* LaIr3Zn2 in P6/mmm: PBE formation energy -0.44 eV/atom